Simulation summary

## BaSeSO6 (space group R3)
optB88-vdW results
electron effective mass m*: 1.62 m₀

## Ge5Si3 (space group P-4m2)
HSE06 results
remark: doubtful: it includes the strain energy of another functional's geometry
ΔHf: 0.01 eV/atom

## Co4S3OCl4 (space group P3m1)
r²SCAN+rVV10 results
remark: without LO-TO splitting
highest Γ-point phonon frequency: 525 cm⁻¹

## Li2BiSbO4 (space group P2/m)
TASK results
harmonic mean of the directional hole effective masses: 1.219 m₀

## ZrSiCSn (space group P3m1)
optB88-vdW results
density of electronic states g(E) within roughly 0.2 eV on either side of the Fermi level: 0.535 states/eV per atom
mean magnitude of the group velocity on the Fermi surface: 2.752 10⁵ m/s

## CaPtCuSi2 (calcium platinum copper silicide) (space group I-4m2)
r2SCAN results
density of electronic states g(E) within roughly 0.2 eV on either side of the Fermi level: 0.420 states/eV per atom

## LiNbO3-type ZnSnO3, under uniaxial strain of +2.25% in the [0001] direction
PBEsol results
remark: doubtful
static dielectric constant: 17.0

## Sc2PBi (space group P6_3/mmc), at 0.5 gigapascals
PBEsol results
remark: without LO-TO splitting
highest Γ-point phonon frequency: 341 cm⁻¹